Simulation summary

At the PET-MAD-S 1.6 (machine-learned potential) level, AgAl<sub>2</sub>Cu<sub>2</sub> in P4/m shows a formation energy of -0.1 eV atom⁻¹.

According to revTPSS, a rutile-type silicon dioxide(100) slab (8.4 Å thick film) has an E<sub>vac</sub> − E<sub>CBM</sub> of 3.7 eV. Measurements on SiO2 (phase not stated) find an electron affinity of 0.9 eV.

At the LDA level, a Cu<sub>4</sub>MnSc<sub>5</sub>(110) slab in P4/mmm (6.7 Å thick film) (remark: doubtful: it includes the strain energy of another functional's geometry) shows a surface energy of 1.3 J m⁻².

At the LDA level, a Zn<sub>Sn</sub> center in rock-salt tin monoselenide in Fm-3m (substituted fraction x = 1/16) (remark: doubtful: it includes the strain energy of another functional's geometry) shows a substitution energy of 0.5 eV.

At the rVV10 level, a neutral Vac<sub>H</sub> center in AuHTe in P-1 (36 atoms per supercell) shows an average outward displacement of the defect's nearest neighbors of 1.513 Å and a largest displacement of a host atom of 2.841 Å.

At the vdW-DF3-opt2 level, a neutral Hf<sub>Sc</sub> center in HfSc<sub>2</sub>Zn<sub>6</sub> in P6/mmm (27-atom supercell, elemental reference states) (remark: doubtful: it includes the strain energy of another functional's geometry) shows an E<sub>form</sub> of 0.4 eV.

At the optPBE-vdW level, a Bi<sub>Zn</sub> center in As<sub>3</sub>GeInZn in Cm (substituted fraction x = 1/6) shows a N(E) within ~0.4 eV of E<sub>F</sub> of 0.140 states/eV per atom.

According to PBEsol, an As<sub>N</sub> center in fluorite-type uranium dinitride (substituted fraction x = 1/32) has a lattice parameter a of 5.275 Å, an average distance from the dopant site to its 4 nearest neighbors of 2.555 Å and a relative variation of the volume per atom of 2.924 %.